Calculated properties

Formula; Symmetry; Method; Result
orthorhombic SrHg2Bi; Cmcm; r²SCAN; "density 9.90 g/cm³; cohesive energy 1.75 eV/atom; states at Fermi level 0.35 per eV per atom"
Ba2Pt8Ag2Zn7; C2/m; r²SCAN; "density 12.43 g/cm³; energy above competing phases 41 meV/atom; cohesive energy 4.02 eV/atom; states at Fermi level 0.34 per eV per atom"